First-principles data

## fluorinated hexagonal (wurtzite) ZnO(10-10) with a surface F density of 11.9 nm⁻², surface Zn atom (bonded to 2 O and 2 F, and to O of the adsorbate; 2.6 Å below the adsorbate-free surface's top heavy atom) beside intact adsorbed acetic acid, surface coverage 0.75 nm⁻²
PBEsol ΔSCF on r2SCAN+rVV10 geometries results
remark: its lab check passed, but had no case like this; the surface is metastable, as it has a lower form; its calibration, in a metal, may not carry over
Zn 2p3/2 core-level binding energy (CLBE, from the surface's pre-adsorption vacuum level, aligned to one measured peak): 1028.10 eV